{"compound": "Y12InGa6", "space_group": "Im-3", "method": "DFT (r2SCAN)", "plasma energy [eV]": 0.82, "v_F,rms [×10⁵ m/s]": 0.91, "electrical resistivity times electron MFP [×10⁻¹⁶ Ω m²]": 78.9}
{"compound": "RuCuZn6", "space_group": "Cmmm", "method": "DFT (r2SCAN)", "unscreened Drude plasma energy [eV]": 4.66, "smallest principal Drude plasma energy ħω_p [eV]": 3.99, "lowest plasmon excitation energy [eV]": 14.34, "α_s (opaque sample) [%]": 41, "T_vis of a 10 nm film [%]": 26, "spectral width of the indefinite-permittivity range [eV]": 0.00}
{"compound": "La4AsP2", "space_group": "Cmcm", "method": "r2SCAN+rVV10", "resistivity × MFP, worst axis [×10⁻¹⁶ Ω m²]": 185}
{"compound": "PaNp5S6", "space_group": "C2/m", "method": "DFT (r2SCAN)", "net magnetization [μB/atom]": 0.00}